[r2SCAN] BaSr2Al9 in R-3m: ε2 at 3 eV excluding the intraband (Drude) term = 14, ε2 at 5 eV excluding the intraband (Drude) term = 3.6
[r2SCAN] Co2Ni9Zn in P4/mmm: ε2 at 3 eV excluding the intraband (Drude) term = 12, ε2 at 5 eV excluding the intraband (Drude) term = 4.5